Calculated properties

Sr2CdB2O6 [No. 12] by PBEsol => electron effective mass m* 0.45 m₀
silver magnesium tin chloride (Ag2MgSnCl6) [No. 146] by r2SCAN => mean atomic volume 25 Å³ per atom